Computed values

PET-OMat-S (machine-learned potential) predicts that the (110) surface of Bi3Te2Se2 (space group C2/m) (8.3 Å film) has a surface energy of 0.22 J/m2. DFT-PBEsol gives the WMoC (10-10) surface (space group P-3m1, #164) (d_slab = 10.5 Å) a surface energy of 3.39 J/m2. DFT (LDA) predicts that the (001) surface of Ru4Ni3 (space group C2/m) (7.6 Å film) (remark: doubtful: it includes the strain energy of another functional's geometry) has a surface energy of 3.28 J/m2. DFT-r2SCAN predicts that the Fe8Co2Si (100) surface (space group C2/m, #12) (d_slab = 13.7 Å) (remark: doubtful: it includes the strain energy of another functional's geometry) has a surface energy of 2.82 J/m2. DFT-r2SCAN gives the YCuO3 (010) surface (space group Pbcm, #57) (d_slab = 12.1 Å) a surface energy of 1.21 J/m2. CHGNet 0.3.0 (machine-learned potential) predicts that the Bi2Se2Te (100) surface (space group Immm, #71) (d_slab = 6.4 Å) has a surface energy of 0.22 J/m2. PET-OMat-S (machine-learned potential) predicts that the PtIn5 (110) surface (space group I4/mcm, #140) (d_slab = 7.0 Å) has a surface energy of 0.42 J/m2. DFT-r2SCAN gives the (100) surface of LaYSbO2 (space group I4mm) (3.9 Å film) a surface energy of 0.84 J/m2.